Simulation summary

cubic strontium titanate (space group Pm-3m); r²SCAN; net moment: 0.00 μB/atom
Ti6Al2C (space group Fm-3m); OFR2 (remark: the magnetic order is undecided); net moment: 0.23 μB/atom
Hf4SiN2 (space group Cmcm); r²SCAN; net moment: 0.00 μB/atom
NaNdTi2O6 (space group Pmc21); r²SCAN (remark: 4f moments left out); net moment: 0.00 μB/atom
Ba2DyBiO6 (space group C2/m); r²SCAN (remark: 4f moments left out); net moment: 0.00 μB/atom
β-silicon nitride (space group P63/m); HSE; net moment: 0.00 μB/atom
Rb2PtC2 (space group P-3m1); r²SCAN+rVV10; net moment: 0.00 μB/atom
Tm5Ni2Bi (space group I4/mcm); r²SCAN (remark: 4f moments left out); net moment: 0.00 μB/atom
Sr3Ag2 (space group R-3); r²SCAN; net moment: 0.00 μB/atom
YCoW2O8 (space group Pc); r²SCAN+U; net moment: 0.25 μB/atom
Lu2WO6 (space group P2/c); r²SCAN+rVV10; net moment: 0.00 μB/atom
TlCu2S2 (space group I4/mmm); r²SCAN; net moment: 0.00 μB/atom
Cs3BaEu4Mo8O32 (space group F222); r²SCAN (remark: the magnetic order is undecided); net moment: 0.52 μB/atom
KBa3Pt8 (space group R3m); r²SCAN; net moment: 0.00 μB/atom
Ba3MoN4 (space group Pbca); r²SCAN; net moment: 0.00 μB/atom
(H3O)4HfIrF12 (space group P-1); r²SCAN+rVV10 (remark: the magnetic order is undecided); net moment: 0.03 μB/atom